Computed values

orthorhombic TiGeSi$_2$O$_8$ (No. 71)
functional: r²SCAN+D3(BJ)
mean electronic dielectric constant ε$_∞$: 4.363
zero-frequency electronic refractive index (directional average): 2.089

monoclinic Sn$_2$Te$_5$ (No. 12)
functional: r2SCAN
hole effective mass (harmonic mean over directions): 0.127 m₀

tetragonal RuIrGeSi (No. 99)
functional: r2SCAN
formation energy per atom: -0.27 eV/atom

orthorhombic BaCuSnSb (No. 63)
functional: LDA
remark: doubtful: it includes the strain energy of another functional's geometry
formation energy per atom: -0.55 eV/atom